Computed values

Q: What does DFT (LDA) give for V$_{In}^{0}$ in cesium potassium indium chloride CsK$_2$InCl$_6$ (R3) (40 atoms per supercell)?
A: The total spin magnetic moment of the cell is 3 μB and the maximum site-projected spin moment is 0.501 μB.

Task: estimate the r2SCAN+rVV10 result for Ba$_{Hg}^{0}$ in BaSrHgSn intermetallic (F$\bar{4}$3m) (32 atoms per supercell) (remark: doubtful: the moment doesn't fit the electron count, so bands are partly filled on this k-mesh).
Answer: total spin magnetic moment of the cell 0.517 μB and maximum site-projected spin moment 0.063 μB

Q: What does PBE0 give for V$_{As}^{0}$ (8-fold site) in rubidium beryllium arsenide RbBe$_4$As$_3$ (P4/mmm) (64 atoms per supercell)?
A: The total spin magnetic moment of the cell is 1 μB and the maximum site-projected spin moment is 0.017 μB.

Task: estimate the TASK result for a Na-on-Sc substitution in wolframite-type NbScO4 (1 out of 4).
Answer: total spin magnetic moment of the cell 2 μB and maximum site-projected spin moment 0.724 μB

Task: estimate the r2SCAN+D3(BJ)-ATM result for Hf$_{V}$ in niobium vanadium oxide NbVO$_5$ (Pnma) (sublattice concentration 1/4).
Answer: total spin magnetic moment of the cell 1 μB and maximum site-projected spin moment 0.202 μB

Task: estimate the SOGGA result for Bi$_{Cu}$ (site 2 of 2) in barium copper oxide BaCu$_3$O$_4$ (Cmmm) (sublattice concentration 1/12) (remark: doubtful: the moment doesn't fit the electron count, so bands are partly filled on this k-mesh).
Answer: total spin magnetic moment of the cell 1.84 μB and maximum site-projected spin moment 0.361 μB

Q: What does r2SCAN+D3(BJ)-ATM give for Hf$_{Y}$ (site 2 of 2) in yttrium zinc oxide Y$_2$ZnO$_4$ (C2/m) (sublattice concentration 1/8)?
A: The total spin magnetic moment of the cell is 1 μB and the maximum site-projected spin moment is 0.055 μB.

Q: What does DFT-PBEsol give for Ge substituting for In in Ce2Pd2In (P4/mbm) (1 in 6) (remark: doubtful)?
A: The total spin magnetic moment of the cell is 0.012 μB.

Task: estimate the SCAN result for V$_{Cd}^{0}$ (next to 4 Te) in Cd$_6$STe$_5$ (C222) (24 atoms per supercell) (remark: doubtful: the moment doesn't fit the electron count, so bands are partly filled on this k-mesh).
Answer: total spin magnetic moment of the cell 1.222 μB and maximum site-projected spin moment 0.159 μB

Q: What does DFT-r2SCAN give for Sn$_{Al}$ (site 4 of 4) in InAl$_2$PAs$_2$ (P3m1) (sublattice concentration 1/16) (remark: doubtful: the moment doesn't fit the electron count, so bands are partly filled on this k-mesh)?
A: The total spin magnetic moment of the cell is 0.556 μB and the maximum site-projected spin moment is 0.085 μB.

Q: What does DFT-r2SCAN give for Te$_{B}$ in Ga$_3$BAs$_4$ (P1) (sublattice concentration 1/4)?
A: The total spin magnetic moment of the cell is 1 μB and the maximum site-projected spin moment is 0.238 μB.

Task: estimate the AM05 result for H$_{i}^{0}$ in cesium potassium palladium hydride CsKPdH$_4$ (I$\bar{4}$m2) (56 atoms per supercell).
Answer: total spin magnetic moment of the cell 1 μB and maximum site-projected spin moment 0.311 μB

Task: estimate the DFT-PBEsol result for Ti substituting for In (site 8 of 8) in In8As5Sb3 (Pm) (1 in 16) (remark: doubtful: the moment doesn't fit the electron count, so bands are partly filled on this k-mesh).
Answer: total spin magnetic moment of the cell 0.778 μB and maximum site-projected spin moment 0.588 μB

Task: estimate the B1WC result for V$_{As}^{0}$ (site 1 of 4) in Ga$_3$PAs$_2$ (P3m1) (36 atoms per supercell) (remark: doubtful).
Answer: total spin magnetic moment of the cell 1 μB and maximum site-projected spin moment 0.117 μB

Task: estimate the DFT (LDA) result for Hf$_{Mo}$ (site 2 of 2) in β′-MoO$_3$ (sublattice concentration 1/8).
Answer: total spin magnetic moment of the cell 2 μB and maximum site-projected spin moment 0.528 μB

Q: What does r2SCAN+D3(BJ) give for V$_{Nb}^{0}$ in bismuth niobium oxide BiNbO$_4$ (I4$_1$/a) (24 atoms per supercell)?
A: The total spin magnetic moment of the cell is 1 μB and the maximum site-projected spin moment is 0.103 μB.

Task: estimate the r2SCAN+rVV10 result for Sb$_{Se}$ (site 4 of 4) in Zr$_3$S$_2$Se$_4$ (P3m1) (sublattice concentration 1/16) (remark: doubtful: the moment doesn't fit the electron count, so bands are partly filled on this k-mesh).
Answer: total spin magnetic moment of the cell 0.556 μB and maximum site-projected spin moment 0.201 μB

Q: What does DFT-r2SCAN give for Nb$_{Mo}$ (site 1 of 2) in Mo$_2$RhCo$_5$ intermetallic (Amm2) (sublattice concentration 1/8)?
A: The total spin magnetic moment of the cell is 14.92 μB and the maximum site-projected spin moment is 1.079 μB.

Task: estimate the r2SCAN+D3(BJ) result for V$_{Se}^{0}$ (site 3 of 3) in HfZrSSe$_3$ (P2/m) (24 atoms per supercell) (remark: doubtful: the moment doesn't fit the electron count, so bands are partly filled on this k-mesh).
Answer: total spin magnetic moment of the cell 1.643 μB and maximum site-projected spin moment 0.268 μB

Q: What does r2SCAN+rVV10 give for Cr substituting for Sn in kesterite Cu2ZnSnSe4 (I-4) (12.5% Cr)?
A: The total spin magnetic moment of the cell is 2.007 μB and the maximum site-projected spin moment is 2.926 μB.

Task: estimate the TASK result for O substituting for N in a sheet of AlB2N3 (16.7% O).
Answer: total spin magnetic moment of the cell 1 μB and maximum site-projected spin moment 0.204 μB

Q: What does r2SCAN+rVV10 give for Sc substituting for Ni in ilmenite NiTiO3 (R-3) (25% Sc) (remark: not the ground state)?
A: The total spin magnetic moment of the cell is 5 μB and the maximum site-projected spin moment is 1.572 μB.

Task: estimate the DFT (LDA) result for Fe substituting for Ni in Y2NiGe3 (P6/mmm) (1 in 4) (remark: doubtful).
Answer: total spin magnetic moment of the cell 1.288 μB

Task: estimate the r2SCAN+rVV10 result for W$_{Ni}$ in Ni$_2$SiO$_4$ spinel (W doping level: 12.5%).
Answer: total spin magnetic moment of the cell 16 μB

Q: What does DFT-r2SCAN give for Fe$_{Al}^{0}$ (site 2 of 2) in lanthanum iron aluminum oxide LaFeAl$_2$O$_6$ (R3) (40 atoms per supercell) (remark: not the ground state)?
A: The total spin magnetic moment of the cell is 25 μB and the maximum site-projected spin moment is 4.020 μB.

Task: estimate the DFT (LDA) result for Ta substituting for As in β-As2Te3 (R-3m) (1 in 14) (remark: doubtful: the moment doesn't fit the electron count, so bands are partly filled on this k-mesh).
Answer: total spin magnetic moment of the cell 0.603 μB and maximum site-projected spin moment 0.186 μB

Task: estimate the DFT-r2SCAN result for As$_{Al}$ in RuAl$_2$ intermetallic (I4/mmm) (sublattice concentration 1/18).
Answer: total spin magnetic moment of the cell 2 μB and maximum site-projected spin moment 0.246 μB

Task: estimate the DFT (LDA) result for Mg$_{Ni}$ in O1-NiO$_2$ (sublattice concentration 1/9).
Answer: total spin magnetic moment of the cell 0.000 μB and maximum site-projected spin moment 0.000 μB

Task: estimate the optPBE-vdW result for H$_{i}^{0}$ in cadmium zinc sulfide Cd$_2$Zn$_5$S$_7$ (R3m) (42 atoms per supercell) (remark: doubtful: the moment doesn't fit the electron count, so bands are partly filled on this k-mesh).
Answer: total spin magnetic moment of the cell 0.878 μB and maximum site-projected spin moment 0.160 μB

Q: What does DFT (LDA) give for Se$_{Cu}^{0}$ in a sheet of CuBiSeTe (32 atoms per supercell) (remark: doubtful: the moment doesn't fit the electron count, so bands are partly filled on this k-mesh)?
A: The total spin magnetic moment of the cell is 0.738 μB and the maximum site-projected spin moment is 0.122 μB.

Task: estimate the GAM result for Ga substituting for Zn in Zn4P6N12O (I-43m) (1 in 8).
Answer: total spin magnetic moment of the cell 0.999 μB and maximum site-projected spin moment 0.346 μB

Task: estimate the WC result for Se$_{Ag}^{0}$ in SrScAgSSe$_2$ (Cmcm) (36 atoms per supercell).
Answer: total spin magnetic moment of the cell 0.906 μB and maximum site-projected spin moment 0.211 μB